Task: estimate the r2SCAN, under hydrostatic pressure result for ZnBeSi2N4 in I-4.
Answer: bulk modulus under hydrostatic pressure 224 GPa

Q: What does r2SCAN, under hydrostatic pressure give for Sr2GaNbO6 in I4/m?
A: The bulk modulus under hydrostatic pressure is 176.5 GPa.

Task: estimate the r2SCAN, under hydrostatic pressure result for Dy3Fe2Si3 in Cmcm.
Answer: bulk modulus under hydrostatic pressure 92 GPa

Q: What does r2SCAN, under hydrostatic pressure give for D019 Mn3Ga in P63/mmc?
A: The bulk modulus under hydrostatic pressure is 84.3 GPa.

Task: estimate the r2SCAN, under hydrostatic pressure result for alpha-dicobalt silicide.
Answer: bulk modulus under hydrostatic pressure 231.6 GPa